Calculated properties

compound & space group & system & method & remark & result \\
\hline
La$_{2}$Ir$_{2}$Pt$_{2}$P$_{3}$ & No. 119 & neutral missing Pt atom (v$_\text{Pt}$), 36-atom simulation cell & BEEF-vdW & - & density of states within about 0.4 eV of the Fermi energy 0.392 states/eV per atom \\
MgCd3TeSe3 & R3m & - & MACE-MPA-0+D3(BJ) (machine-learned potential) & - & formation energy -0.7 eV per atom \\
Y3Sb2S & P-3m1 & (10-10) surface, 3.6 Å film & HSE03 & - & density of states within about 0.2 eV of the Fermi energy 0.692 states/eV per atom \\
Mg$_{2}$Cd$_{3}$STe$_{4}$ & No. 44 & - & GGA-PBEsol & - & shear sound speed (polycrystalline) 1.669 km s⁻¹; elastic-constant Debye temperature T$_{D}$ 176.9 K \\
Pb$_{3}$SnSe$_{2}$Te$_{2}$ & No. 8 & - & TM & doubtful: it includes the strain energy of another functional's geometry & formation energy -0.4 eV per atom \\
Mg3PtAl3Ge2 & P-62m & (10-10) surface, 5.8 Å film & HSE & doubtful & electron work function 4.2 eV \\
CoAg2Cu2 & I4/mmm & (001) surface, 9.0 Å film & r²SCAN & - & calculated bandgap energy 0.0 eV \\
rock-salt yttrium monoselenide & - & neutral H in an interstitial position (H$_\text{i}$), 32-atom cell, Se-rich growth conditions & PET-MAD-S 1.6 (machine-learned potential) & - & energy of formation 0.0 eV \\
ErIr2Si2 & I4/mmm & (100) surface, 4.0 Å film & r²SCAN+SOC & - & largest local magnetic moment (spin contribution) 2.699 μ_B; magnitude of the largest atomic orbital magnetic moment 0.960 μ_B \\
Ba$_{2}$Sr$_{2}$O$_{3}$ & No. 35 & - & r²SCAN & - & harmonic mean of the directional hole effective masses 0.935 mₑ; G$_{H}$ 11.78 GPa; polycrystalline Young's modulus (Hill) 32.10 GPa; mixing enthalpy with respect to P$\bar{4}$3m Ba$_{4}$O$_{3}$ and P$\bar{4}$3m Sr$_{4}$O$_{3}$ 9.776 meV/atom; Hill-averaged Poisson ratio 0.362; polycrystalline longitudinal sound velocity 3.668 km s⁻¹ \\
Pb$_{2}$SnSe$_{3}$ & No. 65 & (0 1 0)-oriented surface, film thickness 9.1 Å & r²SCAN & - & mean nearest-neighbour distance 2.956 angstrom; geometric slab thickness excluding atomic radii 5.977 angstrom; closest atom–atom distance 2.885 angstrom \\
V$_{4}$Mo$_{5}$ & No. 139 & - & optB86b-vdW & - & calculated bandgap energy 0.0 eV \\
eta-Ti$_{3}$N$_{2}$ & No. 166 & O atom occupying a N lattice site (O$_\text{N}$), on 1 of 14 sublattice sites & mBEEF & - & density of states within about 0.4 eV of the Fermi energy 0.438 states/eV per atom \\
lacunar spinel V$_{4}$GeSe$_{8}$ & - & - & PET-OMat-S (machine-learned potential) & - & min. optical phonon freq. at Γ (imag. as negative) 67.70 cm^-1 \\
ZrTi$_{2}$VSi$_{8}$ & No. 38 & neutral missing Si atom (Va$_\text{Si}$) (next to 8 Si, 2 Ti, 1 V and 1 Zr), 36-atom simulation cell & r²SCAN+rVV10+SOC & - & density of states within about 0.4 eV of the Fermi energy 0.311 states/eV per atom \\
In$_{2}$Ga$_{2}$SnO$_{8}$ & No. 2 & Pb atom occupying an In lattice site (Pb$_\text{In}$), on 1 of 4 sublattice sites & r²SCAN & - & lattice parameter a 3.194 angstrom; lattice parameter b 6.359 angstrom; unit-cell parameter c 8.551 angstrom; average of the 4 shortest interatomic distances from the doping site 2.172 angstrom; volumetric strain based on volume per atom 4.579 % \\
In$_{5}$AsSb$_{4}$ & No. 8 & neutral In on the Sb site (In$_\text{Sb}$) (site 2 of 4), vs. pure elements, 30 atoms/cell & r²SCAN & doubtful & energy of formation 1.5 eV \\
Mn6Co5Ga & Cmmm & - & PET-OMat-S (machine-learned potential) & - & formation energy -0.1 eV per atom \\
VIn$_{3}$Ga & No. 166 & - & MACE-MPA-0 (machine-learned potential) & - & atomic volume 23 Å³ per atom \\
Sr$_{2}$SbBr & No. 141 & (0 0 1)-oriented surface, film thickness 10.0 Å & HSE & - & ionization potential 4.2 eV \\
Ta$_{3}$V$_{2}$C$_{5}$ & No. 139 & (1 1 0)-oriented surface, film thickness 6.5 Å & r²SCAN & - & surface energy σ 1.6 J m-2 \\
Cs$_{3}$CrF$_{6}$ & No. 225 & - & HSE & - & atomic volume 21 Å³ per atom \\
NbBr$_{2}$I$_{2}$ & No. 71 & S atom occupying an I lattice site (S$_\text{I}$) (site 1 of 2), on 1 of 16 sublattice sites & r²SCAN+D3(BJ) & - & total magnetization of the cell 1 μ_B; largest local magnetic moment (spin contribution) 0.323 μ_B \\
Mg$_{3}$VRh$_{4}$ & No. 123 & (1 1 0)-oriented surface, film thickness 10.8 Å & SCAN+rVV10 & - & electron work function 4.4 eV \\